{"formula": "tetragonal ordered PbS₀.₄Se₀.₂Te₀.₄", "sg": "I4mm, no. 107", "xc": "MACE-MPA-0 (machine-learned potential)", "volume [Å3/atom]": 31.7}
{"formula": "tetragonal ordered InAs₀.₅Sb₀.₅", "sg": "P4̄m2, no. 115", "xc": "MACE-MPA-0 (machine-learned potential)", "modulus of rigidity (Hill average) [GPa]": 18.38, "Hill-averaged Young's modulus [GPa]": 48.57, "C11 [GPa]": 75.84, "C12 [GPa]": 22.95, "C13 [GPa]": 38.11, "C33 [GPa]": 58.36}
{"formula": "tetragonal TiHfCN", "sg": "P4/mmm, no. 123", "case": "biaxially strained by +0.5% in the (001) plane", "xc": "PET-OMAD-S (machine-learned potential)", "volume [Å3/atom]": 10.8}
{"formula": "In4Ga4SSe7", "sg": "P3m1", "xc": "HSE06@PBE", "computed E_gap [eV]": 1.19}
{"formula": "hexagonal ordered GaSe₀.₅S₀.₅", "sg": "P6₃mc, no. 186", "case": "-1.5% biaxial strain in (0001), no Poisson relaxation", "xc": "r²SCAN+D4", "m_h* (harmonic average over directions) [m₀]": 0.413, "strain energy per atom [meV per atom]": 5.019, "average in-plane stress (tensile positive) [GPa]": -2.399}
{"formula": "tetragonal ScCu₂", "sg": "I4/mmm, no. 139", "xc": "DFT (PBEsol)", "N(E) within ~0.2 eV of E_F [states/eV per atom]": 0.389, "mean Fermi speed [10⁵ m/s]": 5.001}
{"formula": "Pb3Si2C3", "sg": "Amm2", "xc": "DFT (PBE)", "volume [Å3/atom]": 21.1}
{"formula": "ZrSi", "sg": "Fm-3m", "xc": "DFT (PBE)", "K_0 [GPa]": 114}
{"formula": "ReMoO6", "sg": "P4/mmm", "xc": "PET-OMat-S (machine-learned potential)", "volume [Å3/atom]": 13.8}
{"formula": "rhombohedral HfGeSi₄N₈", "sg": "R3m, no. 160", "case": "biaxially strained by -2% in the (101̄0) plane", "xc": "DFT (LDA)", "m_h* (harmonic average over directions) [m₀]": 0.773, "strain energy per atom [meV per atom]": 14.28, "average in-plane stress (tensile positive) [GPa]": -12.51}
{"formula": "rhombohedral TaNbCN", "sg": "R3m, no. 160", "case": "biaxially strained by -1% in the (101̄0) plane", "xc": "PET-OMat-S (machine-learned potential)", "strain energy per atom [meV per atom]": 3.631, "average in-plane stress (tensile positive) [GPa]": -5.263}
{"formula": "orthorhombic Fe₂Pt₃Ni₃", "sg": "Pmm2, no. 25", "case": "biaxially strained by +2.4% in the (001) plane", "xc": "SCAN", "N(E) within ~0.2 eV of E_F [states/eV per atom]": 0.501, "spin polarisation near the Fermi level [%]": -44.11, "maximum atom-resolved spin moment [Bohr magnetons]": 3.398}